Computed values

YTiO₃ (space group R3̄c, No. 167) (on the lattice of YAlO3) was studied in GGA-PBE (remark: doubtful), where its DOS spin polarization near E_F equals 51.61 %.

TiTaNbCo9 (space group Amm2) was studied in r²SCAN (remark: doubtful), where its DOS spin polarization near E_F equals -85.98 % and its highest spin magnetic moment among all atomic sites equals 1.179 μ_B.

Within GGA-PBEsol, magnetite (Fe3O4) (space group Fd-3m) is found to have a DOS spin polarization near E_F of -75.21 % and a highest spin magnetic moment among all atomic sites of 3.356 μ_B. In the lab, it shows an ordered moment of 3.82 μB (single crystal, for Fe, 298 K, A (tetrahedral) site, 1.2% Ti, room temperature uncertain).

Within r²SCAN, Bi₂RuAlO₆ (space group P4/mmm, No. 123) (remark: doubtful) is found to have a DOS spin polarization near E_F of -65.60 % and a highest spin magnetic moment among all atomic sites of 0.883 μ_B.

Bi₂RuFeO₆ (space group R3, No. 146) (+3% biaxial strain in the (0001) plane) was studied in GGA-PBEsol (remark: doubtful), where its DOS spin polarization near E_F equals 38.36 %.

Within LDA, IrRh₂Co₉ (space group P6̄2m, No. 189) (+2.25% biaxial strain in the (0001) plane, other dimensions held) is found to have a DOS spin polarization near E_F of -25.46 % and a highest spin magnetic moment among all atomic sites of 1.729 μ_B.

Ge₂V₂Te₅ (space group P3̄m1, No. 164) was studied in LDA, where its DOS spin polarization near E_F equals 95.75 % and its highest spin magnetic moment among all atomic sites equals 1.902 μ_B.

A sheet of VSnS4 was studied in GGA-PBEsol (remark: doubtful), where its DOS spin polarization near E_F equals 61.30 % and its highest spin magnetic moment among all atomic sites equals 0.753 μ_B.